PBEsol predicts that the (10-10) surface of Ti2InN3 in P-3m1 (5.3 Å film) has a γ_surf of 1.7 J m-2.
PBE0@PBE gives the (001) facet of orthorhombic calcium fluoride (7.0 Å film) an electron affinity χ of 0.7 eV.